Crystal, Functional, Remark, Surface exchange rate per path for the adatom at 25 °C [s⁻¹], Surface exchange rate per path for the adatom at 100 °C [s⁻¹], Surface exchange rate per path for the adatom at 250 °C [s⁻¹], Surface exchange rate per path for the adatom at 400 °C [s⁻¹]
single Ru adatom on the Cu(100) surface whose outermost layer is one-quarter Ga, transition-state theory on RPBE with r²SCAN+rVV10's prefactor, "not checked against measurements; the added element's arrangement is assumed; the prefactor is assumed, and may be tenfold off", 350000, 9e+06, 3.6e+08, 2.8e+09